* monoclinic Sr2InRuO6 (space group P2_1/c): r2SCAN volume 13 Å³ per atom
* orthorhombic BaLa3GeN2 (space group Cmcm): r2SCAN volume 25 Å³ per atom